BaCaTe₄ (space group P4/nbm, #125), (112) surface plane; r2SCAN+rVV10; E_surf: 0.51 J/m2
MnAl₅ (space group P6̄2m, #189), (112̄1) surface plane; DFT (r2SCAN); E_surf: 1.14 J/m2
CoSn-type FeSn, (202̄1) surface plane; DFT (r2SCAN); E_surf: 1.11 J/m2
D022 TaNi₃, (001) surface plane, non-spin-polarized; DFT (r2SCAN); E_surf: 2.79 J/m2